Calculated properties

LiYS2 in I4_1/amd was studied in r2SCAN+D3(BJ), where its lowest optical phonon at the zone centre (negative if imaginary) equals 110.1 cm⁻¹, its mean electronic relative permittivity equals 5.522, its long-wavelength refractive index (mean over directions) equals 2.350 and its birefringence (extraordinary less ordinary index) equals -0.044.